Calculated properties

Calculations on cristobalite-type boron phosphate with HSE06, of the electrons alone, at long wavelengths yield a birefringence of 0.004 and a refractive index of 1.566. In experiments on it, the size of the birefringence is 0.0052 (at 1014 nm) and the refractive index is 1.597 (high-cristobalite type, at 589 nm, mean index). Calculations on CuNi2TeO6 in P1, triclinic with r2SCAN+U yield a computed band gap of 0.77 eV. Calculations on the (11-20) surface plane of Bi3Cu2Sb3O14 in R-3m, rhombohedral with r2SCAN+rVV10 yield a surface energy of 1.13 J/m². Calculations on NaBeSb in P6_3/mmc, hexagonal with r2SCAN+rVV10 yield a formation energy of -0.29 eV per atom. Calculations on Mg2Sn2As3P in C2 with r²SCAN yield a lattice thermal conductivity along a at 300 K by the Boltzmann equation in r2SCAN of 13.43 W/(m K), a lattice thermal conductivity along b at 300 K by the Boltzmann equation in r2SCAN of 12.19 W/(m K), a lattice thermal conductivity along c at 300 K by the Boltzmann equation in r2SCAN of 12.01 W/(m K), a free path beyond which half of the heat is carried at 300 K by the Boltzmann equation in r2SCAN of 217.3 nm, a mean lattice thermal conductivity with one isotope of each element at 300 K by the Boltzmann equation in r2SCAN of 13.07 W/(m K) and a share of the heat-carrying phonons' scattering that is by four-phonon collisions at 300 K by the Boltzmann equation in r2SCAN of 9.0 %. Calculations on SrBiMn2O6 in I4mm, tetragonal with r2SCAN+rVV10 yield a density of 7.27 g/cm³, an energy above competing phases of 11 meV/atom, a cohesive energy of 5.08 eV/atom and a states at Fermi level of 0.10 per eV per atom. Calculations on scheelite-type barium molybdate (temperature: 300, mass of: Ba, mass: 207.2) with Boltzmann equation in the hybrid HSE06, with Ba's mass set to 207.2 yield a share of the lattice thermal conductivity that is tunnelling between modes at 300 K by the Boltzmann equation in HSE06, with one element's mass changed of 10.54 %, a share of the heat-carrying phonons' scattering that is by four-phonon collisions at 300 K by the Boltzmann equation in HSE06, with one element's mass changed of 11.4 %, a free path beyond which half of the heat is carried at 300 K by the Boltzmann equation in HSE06, with one element's mass changed of 13.3 nm, a lattice thermal conductivity along a at 300 K by the Boltzmann equation in HSE06, with one element's mass changed of 2.05 W/(m K), a lattice thermal conductivity along b at 300 K by the Boltzmann equation in HSE06, with one element's mass changed of 2.05 W/(m K) and a lattice thermal conductivity along c at 300 K by the Boltzmann equation in HSE06, with one element's mass changed of 1.73 W/(m K). Calculations on CoPd3Bi8 in P2/m with r2SCAN+rVV10 yield a volume of 25.3 Å³ per atom. Calculations on yttrium heptatantalate in P-6c2, hexagonal with a fit to the RPA's screening (on r2SCAN's bands) yield an inverse range of the screening of 1.35 Å⁻¹. With r2SCAN+rVV10, we obtain for the (100) surface plane of CsAsTe2 in P2_1/c, monoclinic a surface energy of 0.19 J/m². With r2SCAN+rVV10, we obtain for Tm2MgSe4 in Fd-3m, cubic a lattice thermal conductivity along a at 300 K by the Boltzmann equation in r2SCAN of 5.44 W/(m K), a lattice thermal conductivity along b at 300 K by the Boltzmann equation in r2SCAN of 5.44 W/(m K), a lattice thermal conductivity along c at 300 K by the Boltzmann equation in r2SCAN of 5.44 W/(m K), a free path beyond which half of the heat is carried at 300 K by the Boltzmann equation in r2SCAN of 136.4 nm, a mean lattice thermal conductivity with one isotope of each element at 300 K by the Boltzmann equation in r2SCAN of 5.50 W/(m K) and a share of the heat-carrying phonons' scattering that is by four-phonon collisions at 300 K by the Boltzmann equation in r2SCAN of 10.8 %. Calculations on GeSb2S4 in R3m, rhombohedral with HSE06 yield a computed band gap of 0.39 eV. Calculations on alpha-gallium oxide in R-3c, rhombohedral with Boltzmann equation in r2SCAN yield a share of the lattice thermal conductivity that is tunnelling between modes at 300 K by the Boltzmann equation in r2SCAN of 4.00 %, a ratio of the best direction's lattice thermal conductivity to the worst's at 300 K by the Boltzmann equation in r2SCAN of 1.20, a lattice thermal conductivity in its worst direction at 300 K by the Boltzmann equation in r2SCAN of 14.16 W/(m K), a mean width of the phonons, as a share of their frequency, at 300 K by the Boltzmann equation in r2SCAN of 2.00 %, a mean lattice thermal conductivity at 300 K by the Boltzmann equation in r2SCAN of 15.08 W/(m K) and a mean lattice thermal conductivity in r2SCAN at 300 K in grains of 20 nm of 5.76 W/(m K). When Ga2O3 (β, C2/m) is measured, the thermal conductivity is 21 W/(m K). With HSE06, we obtain for α-sodium manganese dioxide in C2/m, monoclinic (temperature: 300) (remark: without scattering by spins) a lattice thermal conductivity in its best direction at 300 K by the Boltzmann equation in HSE06 of 26.00 W/(m K), a mean lattice thermal conductivity with one isotope of each element at 300 K by the Boltzmann equation in HSE06 of 12.54 W/(m K), a lattice thermal conductivity along a at 300 K by the Boltzmann equation in HSE06 of 6.28 W/(m K), a lattice thermal conductivity along b at 300 K by the Boltzmann equation in HSE06 of 26.00 W/(m K) and a lattice thermal conductivity along c at 300 K by the Boltzmann equation in HSE06 of 4.86 W/(m K). Calculations on ZrMoN in P4/nmm, tetragonal with r²SCAN yield a spread of the superconducting gap over the Fermi surface in r2SCAN of 75 %, a coherence length without defects in r2SCAN of 329 nm, a London penetration depth without defects in r2SCAN of 48 nm, a product of λ and the phonons' mean square energy in r2SCAN of 613 meV² and a logarithmic mean energy of the phonons that couple in r2SCAN of 28.2 meV. Calculations on beta-NaFeO2-type lithium thioindate with AMSET without the carriers' screening of phonons (r2SCAN's bands fitted to HSE06's, with spin-orbit coupling) yield a mobility of holes at 600 K by AMSET of 3 cm²/(V s), a peak power factor with holes at 600 K by AMSET of 5.8 μW/(cm K²), a Seebeck coefficient with 10¹⁹ holes per cm³ at 600 K by AMSET of 488 μV/K, a peak figure of merit with holes at 600 K for an assumed lattice of 0.28, a mobility of holes at 600 K by AMSET along the second-best axis of 3 cm²/(V s) and a rate at which polar phonons scatter holes in the pure crystal at 600 K of 324.7 per ps. With HSE06, we obtain for Cd3Se2S in Cmc21 a computed least direct gap of 1.78 eV. With r²SCAN, we obtain for Sc2HfN3 in I4/mmm a formation energy of -2.16 eV per atom. Calculations on Ca2Ni2Cu in Immm, orthorhombic with r2SCAN+rVV10 yield a bulk modulus of 72 GPa. With r2SCAN+rVV10, we obtain for YAgSb in F-43m, cubic a shear modulus of 14 GPa and a Young's modulus of 38 GPa. Calculations on the (100) surface plane of LiAgCl4 in C2/c, monoclinic with r2SCAN+rVV10 yield a surface energy of 0.12 J/m². Calculations on the (113) surface plane of TaNbCu2Al2 in Amm2, orthorhombic with r²SCAN yield a surface energy of 2.42 J/m². With r2SCANh, of the electrons alone, at long wavelengths, we obtain for Li7SbO6 in R3, rhombohedral a birefringence of 0.024 and a refractive index of 1.703. With phonons at Γ and the response to a field (r2SCAN), we obtain for Hg2GeSiP4 in I-4, tetragonal a static permittivity, as AMSET was given it of 17.4 and a polar phonon's effective energy of 22 meV. Calculations on corundum-type indium oxide with a model fitted to full electron-phonon transport (PBEsol, on bands fitted to HSE06's) yield a best power factor with holes, as a mean over directions, by a model fitted to full matrix elements of 16 μW/(cm K²) and a best power factor with electrons, as a mean over directions, by a model fitted to full matrix elements of 4.7 μW/(cm K²). Calculations on Ba2YAlTe5 in Cmc2_1, orthorhombic with r²SCAN yield a net magnetic moment of 0.00 μB per atom. With HSE06, we obtain for Ca6TiO8 in Fm-3m, cubic a highest vibration at Γ, without the longitudinal shift, in HSE06 of 601 cm⁻¹, a strength of the strongest infrared line in HSE06 of 4368 km/mol per formula unit, a strength per volume of all the infrared lines in HSE06 of 56.21 km/mol per Å³, a share of the strongest infrared line in the strength of all, in HSE06 of 37 % and a frequency of the strongest infrared line in HSE06 of 251 cm⁻¹. With r2SCAN+rVV10, we obtain for the (010) surface plane of arsenic pentasulfide in P2_1/c, monoclinic a surface energy of 0.16 J/m². Calculations on Na3Lu(PO4)2 in Pnnm, orthorhombic with r2SCAN0 yield a computed least direct gap of 7.93 eV, a density of 4.31 g/cm³ and an energy above competing phases of 16 meV/atom. Calculations on the (112) surface plane of Fe7Ge in I4/mmm, tetragonal with r²SCAN yield a work function of 4.14 eV. Calculations on Sc6C3Se2 in C2/m with LDA yield a density of 4.30 g/cm³, an energy above competing phases of -11 meV/atom and a states at Fermi level of 0.59 per eV per atom. With r2SCAN, averaged at 300 K, over all directions, we obtain for DyAgTe2 in P-42_1m, tetragonal a mean hole mass of 0.47 mₑ.